First-principles data

Ru [P63/mmc], cleavage through a sheet of Zn on Ru sites in the (0001) plane, 3.95 Zn per nm² or 1 per 4 primitive cells of the plane, neutral cell, cut between atomic planes 2.13 Å apart, with Zn on the relaxed surface after cleaving / DFT (r2SCAN) (remark: r2SCAN probably overstates the clean faces' magnetism) / q_Bader(Zn) 0.26 e / shortest zinc-ruthenium distance 2.716 Å / height of zinc relative to the outermost substrate atom 0.25 Å